Simulation summary

compound	system	method	remark	¹⁷O QCC (C_Q) [MHz]
low-density a-InGaZnO₄ (ρ = 5.24 g/cm³)	O atom (bonded to 2 In and 1 Ga; 3.46 Å from the defect) at an O vacancy (charge 0; the missing O was bonded to 2 In and 1 Zn; nearest metals In at 1.8 Å, Zn at 2.1 Å, In at 2.5 Å, Ga at 3.1 Å and Ga at 3.6 Å)	HSE06 on r2SCAN geometries	such values missed their lab check; a learned potential made the glass	5.28